DFT results

[SevenNet-l3i5 (machine-learned potential)] Co-Pt compound CoPt3 (space group Pmmn): formation enthalpy = -0.1 eV atom⁻¹
[r²SCAN] Ru-Co-Al compound Ru3Co2Al5 (space group R-3m), at a pressure of 6 GPa: lattice parameter a = 4.100 Å, cell length c = 25.14 Å, ρ = 7.567 g/cm³, mean NN distance = 2.489 Å, shortest Co–X distance (X in the first shell) = 2.484 Å, maximum distance from Co to its first-shell neighbors = 2.538 Å
[r²SCAN] PdPtBi2O8 (space group P2/m), +1% biaxial strain in the (100) plane: near-Fermi-level density of states (DOS, window half-width ≈ 0.4 eV) = 0.344 states/eV per atom
[GGA-PBEsol] Ni-Pt-Cu compound NiPt2Cu4 (space group R3m): formation enthalpy = 0.0 eV atom⁻¹